zinc blende gallium(III) nitride, +2.4% biaxial strain in the (110) plane, other dimensions held; GLLB-SC; calculated smallest direct gap: 2.445 eV; vs experimental value: unstrained GaN (zincblende, F-43m): band gap = 3.3 eV (low temperature)
aluminum trichloride (space group C2/m), -2% biaxial strain in the (001) plane; r2SCAN+rVV10; calculated smallest direct gap: 5.835 eV